First-principles data

[r2SCAN] WSe2 (tungsten diselenide), sheet: electron effective mass = 0.34 m_e